{"compound": "RbGa₃", "space_group": "I-4m2, No. 119", "method": "DFT-r2SCAN", "ΔEf [eV/atom]": -0.23}
{"compound": "MgCoMnO₄", "space_group": "Imma, No. 74", "method": "r²SCAN+U", "ΔEf [eV/atom]": -2.05}
{"compound": "TiNbO₄", "space_group": "I-4m2, No. 119", "method": "DFT-r2SCAN", "ΔEf [eV/atom]": -3.02}
{"compound": "Fe3VO6", "space_group": "P1", "method": "r²SCAN+U", "ΔEf [eV/atom]": -1.84}
{"compound": "PrNi₅", "space_group": "P6/mmm, No. 191", "method": "DFT-r2SCAN", "ΔEf [eV/atom]": -0.22, "expt.": "formation enthalpy = -160.6 kJ/mol (CaCu5 type)"}
{"compound": "LuRu₂", "space_group": "Fd-3m, No. 227", "method": "DFT-r2SCAN", "ΔEf [eV/atom]": -0.35}
{"compound": "K₉(CN₂)₄(N₃)", "space_group": "P-1, No. 2", "method": "DFT-r2SCAN", "ΔEf [eV/atom]": -0.50}
{"compound": "KGeOsO5", "space_group": "C2/c", "method": "DFT-r2SCAN", "ΔEf [eV/atom]": -1.53}
{"compound": "NiAs-type VP", "space_group": "P63/mmc", "method": "DFT-PBE", "ΔEf [eV/atom]": -0.84, "expt.": "formation enthalpy = -255.2 kJ/mol (298 K, relative to red phosphorus)"}
{"compound": "LuHf3Ti2", "space_group": "P-62m", "method": "DFT-r2SCAN", "ΔEf [eV/atom]": 0.07}
{"compound": "InAl₄As₅", "space_group": "I-4, No. 82", "method": "r²SCAN+rVV10", "ΔEf [eV/atom]": -0.56}
{"compound": "Li2MgSiS4", "space_group": "Pmn21", "method": "DFT-PBE", "ΔEf [eV/atom]": -1.18}
{"compound": "CaPb", "space_group": "Pm-3m", "method": "DFT-PBE", "ΔEf [eV/atom]": -0.52, "expt.": "CaPb (P4/mmm): formation enthalpy = -28.6 kcal/mol (298 K)"}
{"compound": "LiMnNiSi", "space_group": "F-43m, No. 216", "method": "DFT-r2SCAN", "ΔEf [eV/atom]": -0.33}
{"compound": "orthorhombic-I ZrO₂", "space_group": "Pbca, No. 61", "method": "DFT-r2SCAN", "ΔEf [eV/atom]": -3.73, "expt.": "ZrO2 (phase not stated): formation enthalpy = -258.2 kcal/mol (298 K)"}
{"compound": "Li₇Mn₂Sn₄O₁₄", "space_group": "C2, No. 5", "method": "r²SCAN+U", "ΔEf [eV/atom]": -2.06}